At the an optimally tuned hybrid (PBE-based, with a spin-orbit correction) level, bismuth selenoiodide (BiSeI) [P3m1, trigonal] shows a calculated excess of the least direct gap over the band gap, by the optimally tuned hybrid of 0.00 eV.